Task: estimate the rVV10 result for Ag substituting for Sb (site 3 of 3) in hexagonal Sb2Te (P-3m1) (16.7% Ag).
Answer: density of states within about 0.4 eV of the Fermi level 0.534 states/eV per atom

Task: estimate the PBEsol result for PdPtNi4B2 (Amm2).
Answer: density of states within about 0.4 eV of the Fermi level 0.750 states/eV per atom, shear modulus (Hill average) 52.78 GPa, Young's modulus (Hill average) 147.6 GPa, highest zone-centre vibration of the computed cell 557.6 cm⁻¹, energy of mixing from PtNi2B and PdNi2B in the Cmcm structure -0.545 meV/atom and Poisson's ratio (Hill average) 0.399

Q: What does TM give for ZnBF5 (C2/c)?
A: The calculated widest gap near the Fermi level is 5.269 eV and the calculated gap between filled and empty levels is 5.269 eV.

Q: What does HSEsol give for the (100) surface of SrRhSn (P4/nmm) (13.4 Å film)?
A: The calculated band gap is 0.00 eV.

Task: estimate the r2SCAN result for the (11-20) surface plane of CsRbHCl (R3m) (slab thickness = 4.5 Å).
Answer: ionization potential 3.84 eV

Q: What does PBEsol+DMFT give for NbO2 (Cmcm)?
A: The largest lasting moment of a d shell in the paramagnet is 0.320 μB, the largest instantaneous moment of a d shell is 1.522 μB and the mass enhancement of the quasiparticles is 1.282.

Q: What does r2SCAN give for Hf4MnFe3 (P4/mmm)?
A: The density of states within about 0.2 eV of the Fermi level is 0.413 states/eV per atom, the spin polarisation near the Fermi level is -47.58 %, the shear modulus (Hill average) is 86.04 GPa, the Young's modulus (Hill average) is 194.0 GPa, the elastic constant C11 is 189.9 GPa and the elastic constant C12 is -12.60 GPa.

Q: What does r2SCAN give for the (10-10) surface plane of CoMoAs2 (P63/mmc) (slab thickness = 5.9 Å)?
A: The density of states within about 0.2 eV of the Fermi level is 0.737 states/eV per atom.

Q: What does GFN1-xTB (tight binding) give for Se_{W}^{×} (site 2 of 2) in NbW3S6Se2 (P-6m2) (periodic cell with 36 atoms)?
A: The density of states within about 0.4 eV of the Fermi level is 0.364 states/eV per atom.

Task: estimate the r2SCAN result for V_{P}^{×} (site 4 of 4) in GaAl7P4As4 (P1) (periodic cell with 32 atoms).
Answer: mean outward shift of the defect site's first shell of neighbours -0.174 Å and largest shift of a host atom 0.379 Å

Q: What does r2SCAN give for a neutral Sr vacancy in Sr2Ga3Al (P-6m2) (24-atom cell)?
A: The mean outward shift of the defect site's first shell of neighbours is -0.009 Å and the largest shift of a host atom is 0.068 Å.

Task: estimate the HSE06 result for the (001) surface of CaInF6 (Fm-3m) (17.2 Å film).
Answer: calculated band gap 0.00 eV

Task: estimate the r2SCAN+SOC result for V_{Pt}^{×} (site 2 of 3) in Ba2Pt4NiGe3 (P-4m2) (periodic cell with 30 atoms).
Answer: density of states within about 0.4 eV of the Fermi level 0.716 states/eV per atom

Q: What does HSE06 give for the (001) surface of NaCuZrTe3 (Pnma) (5.4 Å film)?
A: The surface energy is 0.22 J/m².

Task: estimate the r2SCAN result for Cu_{Ag} in AgAl3As2Te2 (P-4m2) (site fraction 1/4).
Answer: substitution energy 0.05 eV

Task: estimate the vdW-DF-cx result for a sheet of TaMo3ReS10 (Cm) (2 layers) (remark: doubtful).
Answer: electron affinity 4.80 eV